First-principles data

When CdGe2Sn3Se6 (space group C2/m) is calculated with PET-OMAD-S (machine-learned potential), the maximum phonon frequency at Γ (simulation cell) is 151.1 cm⁻¹.
When monoclinic ordered Sr1.5Ca0.5Si0.5Ge0.5O4 (space group C2) is calculated with HSE06, the maximum phonon frequency at Γ (simulation cell) is 894.3 cm⁻¹ and the ΔH_mix relative to Sr4SiGeO8 (F222) and Ca4SiGeO8 (F222) is 8.867 meV per atom.
When cubic Ag2LiRhH6 (space group Fm-3m) is calculated with vdW-DF3-opt1, the maximum phonon frequency at Γ (simulation cell) is 2056 cm⁻¹, the Poisson's ratio (Hill) is 0.402, the aggregate compressional wave velocity VP is 3.919 km/s, the polycrystalline transverse sound velocity is 1.590 km/s and the θD from the mean sound velocity is 262.3 K.
We ran MACE-MPA-0 (machine-learned potential) on LaCoPtAs2 (space group I-4m2) and found that its maximum phonon frequency at Γ (simulation cell) is 214.7 cm⁻¹.
We ran r2SCAN on cubic Au4Pb4BiSb3 (space group P-43m) and found that its maximum phonon frequency at Γ (simulation cell) is 108.5 cm⁻¹ and its ΔH_mix relative to AuPbSb (F-43m) and AuPbBi (F-43m) is 0.172 meV per atom.
When Rb2SeCl4IBr (space group I4mm) is calculated with PBEsol+D3(BJ)-ATM, the maximum phonon frequency at Γ (simulation cell) is 270.4 cm⁻¹.
We ran MACE-MPA-0 (machine-learned potential) on trigonal BaSrSeSO8 (space group P3m1) and found that its maximum phonon frequency at Γ (simulation cell) is 1068 cm⁻¹.
We ran PET-OMat-S (machine-learned potential) on Pt2GeSi (space group Pmn21) and found that its maximum phonon frequency at Γ (simulation cell) is 385.1 cm⁻¹.
When MgInGa4O8 (space group F-43m) is calculated with PBEsol, the maximum phonon frequency at Γ (simulation cell) is 631.0 cm⁻¹, the ΔH_mix relative to MgGa5O8 (F-43m) and MgIn5O8 (F-43m) is -3.278 meV per atom, the Poisson's ratio (Hill) is 0.343, the aggregate compressional wave velocity VP is 6.528 km/s, the polycrystalline transverse sound velocity is 3.195 km/s and the θD from the mean sound velocity is 477.4 K.
We ran SevenNet-l3i5 (machine-learned potential) on BaO4IBr (space group Aea2) and found that its maximum phonon frequency at Γ (simulation cell) is 716.1 cm⁻¹.
We ran r2SCAN on CuAlS2 (space group P3m1) and found that its maximum phonon frequency at Γ (simulation cell) is 535.7 cm⁻¹.
We ran PBEsol on monoclinic AcLuO3 (space group Cm) (remark: doubtful: the cell's symmetry or starting geometry may have kept it from a lower structure) and found that its maximum phonon frequency at Γ (simulation cell) is 551.4 cm⁻¹ and its ΔH_mix relative to Ac2O3 (P-3m1) and Lu2O3 (P-3m1) is 85.79 meV per atom.